Computed values

According to PBEsol, CaMg3C8 (Immm) has an energy of formation of 0.41 eV per atom.